| Crystal | Space group | System | Theory | Strain normal to the (110) plane [%] |
|---|---|---|---|---|
| B2NAs | P-4m2 | -0.5% biaxial strain in the (110) plane | r2SCAN meta-GGA | 0.266 |
| InScY2N4 | I4/mmm, No. 139 | +1% biaxial strain in the (110) plane | DFT (PBE) | -0.519 |